First-principles data

1. BaIrZnGa2 (P4/mmm, no. 123): r2SCAN meta-GGA modulus of rigidity (G) 43.6 GPa, elastic modulus 112 GPa, Poisson's ratio σ 0.28, density 7.78 g/cm3, bulk modulus (K) 84.1 GPa, universal elastic anisotropy index 2.9